{"formula": "BeTe", "sg": "F-43m", "xc": "MS1", "energy of formation [eV/atom]": -0.47}
{"formula": "Cd3Al2O6", "sg": "I4/mmm, No. 139", "case": "at 6 GPa", "xc": "BLYP", "density of states within about 0.4 eV of the Fermi level [states/eV per atom]": 0.060}
{"formula": "YWN3", "sg": "R3c, No. 161", "xc": "TM", "theoretical smallest direct gap [eV]": 1.764}
{"formula": "PbGe2", "sg": "Imm2, No. 44", "xc": "vdW-DF3-opt1", "theoretical band gap [eV]": 0.00}
{"formula": "SrCa4CdSe6", "sg": "C2/m, No. 12", "case": "-1.2% biaxial strain in the (010) plane", "xc": "DFT-r2SCAN", "volume [Å³/atom]": 26.0}
{"formula": "tantalum digermanide", "sg": "I4/mmm, No. 139", "xc": "PET-OMat-S (machine-learned potential)", "remark": "without LO-TO splitting", "top optical phonon [cm-1]": 207}
{"formula": "Al3PAs2", "sg": "Pmm2, No. 25", "xc": "PET-OMat-S+D3(BJ) (machine-learned potential)", "elastic Debye temperature [K]": 418.5}
{"formula": "RbScGeCl6", "sg": "P312", "case": "-2.25% biaxial strain in the (10-10) plane", "xc": "DFT-HSE06", "lowest optical phonon at the zone centre (negative if imaginary) [cm⁻¹]": 15.97}